Formula, Symmetry, Case, Functional, Remark, Calculated band gap [eV], lab value
VK2Br6, -, "thin film exposing the (111) face, ~12 Å thick, indexed on the ordered crystal's axes, outermost K replaced by Cs", HSE06, doubtful, 1.6, -
monoclinic Sn4AgAuNi2, C2/m, "(010) surface plane, film thickness 10.2 Å", HSE06, -, 0.0, -
ScZrNi4Ga2, Amm2, -, HSE06, -, 0.0, -
tetragonal AuY2Si2, P4/mbm, "(100) surface plane, film thickness 10.2 Å", BLYP, -, 0.0, -
monoclinic TaSrF7, P21/m, "(010) surface plane, film thickness 10.8 Å", HSE06, -, 7.5, -
CdSe, P42/mnm, "(001) surface, 6.5 Å film", PBEsol, -, 1.4, bulk CdSe (hexagonal (α)): band gap = 1.7 eV (direct)
orthorhombic Al2FeMn, Cmcm, -, HSE06, -, 0.0, -
tetragonal PdPt3Hf2, P4mm, "(110) surface plane, film thickness 9.7 Å", r2SCAN+SOC, -, 0.0, -
Al3Cu4W, -, "thin film exposing the (110) face, around 8 Å in thickness", rev-vdW-DF2, -, 0.0, -
MgPt5Pd2, I4/mmm, "(100) surface, 3.9 Å film", BEEF-vdW, -, 0.0, -
monoclinic InCu2Se2S, Cc, "(010) surface plane, film thickness 17.6 Å", HSE06, -, 0.0, -
Hf6ZnSn2, P-62m, "(10-10) surface, 13.2 Å film", HISS, -, 0.0, -
Sr4SnP, P4/mmm, "(101) surface, 4.4 Å film", PBEsol, -, 0.0, -
orthorhombic yttrium(III) telluride, Fddd, "(001) surface plane, film thickness 6.4 Å", HSE06, -, 1.9, -
trigonal Al2In2P3As, P3m1, "(11-20) surface plane, film thickness 8.1 Å", sX-LDA, -, 2.2, -
WMo9, P4/mmm, -, optPBE-vdW, -, 0.0, -
tetragonal PdPb3O4, I4/mmm, -, PBEsol, -, 0.0, -
Bi2Sb2Ga2Te9, C2/m, "sheet, 2 layers", HISS, -, 0.6, -
orthorhombic Sn4OF6, P212121, "(001) surface plane, film thickness 8.0 Å", TASK, -, 5.3, -
tetragonal SnCuAg2Se4, I-42m, -, r2SCAN+D3(BJ), -, 0.0, -
monoclinic Ca4BaTeSe4, C2/m, -, M08-SO, -, 4.4, -
monoclinic In2SSeTe, Cm, -, rVV10, -, 0.0, -
Mn2FeCo, I4/mmm, "(100) surface, 6.9 Å film", HSE06, -, 0.0, -
tetragonal Al4Ni3Pt, I4/mmm, -, BEEF-vdW, -, 0.0, -